Calculated properties

Crystal; Symmetry; Theory; Absorption of a small sphere in water (400 to 700 nm) [μm²/μm³]; Absorption of a small sphere in water (700 to 1350 nm) [μm²/μm³]
orthorhombic Pt3Rh3Nb2; Pmmm, no. 47; DFT-r2SCAN; 6.1; 2.6
orthorhombic CoNb; Pnma, no. 62; DFT-r2SCAN; 8.8; 3.0
La2IrPtZn; P4/nmm; DFT-r2SCAN; 14; 5.1
simple cubic As; -; DFT-r2SCAN; 1.9; 0.75
orthorhombic RbHPo; Amm2, no. 38; r²SCAN+rVV10; 33; 0.29
hexagonal GaTi4SbN2; P-6m2, no. 187; DFT-r2SCAN; 17; 5.1
trigonal PtPdIr; P3m1, no. 156; DFT-r2SCAN; 9.9; 1.5
Mg3NbPt4; P4/mmm; DFT-r2SCAN; 17; 3.6
tetragonal ZrHfGe2Sb2; P4mm, no. 99; DFT-r2SCAN; 9.6; 5.4
orthorhombic Ru4TiSi3; Pmmm, no. 47; DFT-r2SCAN; 6.7; 3.1
hexagonal GaAgCa; P-6m2, no. 187; DFT-r2SCAN; 27; 6.7
La9Sb5O5; P4/n; r²SCAN+rVV10; 9.5; 2.9
cubic Fe3Sb; Fm-3m, no. 225; DFT-r2SCAN; 16; 6.2
monoclinic Ni2LaCa2; C2/c, no. 15; DFT-r2SCAN; 21; 6.2
tetragonal CoMoNb2; P4/mmm, no. 123; DFT-r2SCAN; 9.0; 3.3
monoclinic InHF; C2/m, no. 12; r²SCAN+rVV10; 14; 3.0